DFT results

We ran AM05 on CrRu2Ga [Fm-3m, No. 225] (at the lattice parameters of CrMn2Ga) (remark: without LO-TO splitting) and found that its highest-frequency Γ mode without LO–TO splitting is 311 cm⁻¹.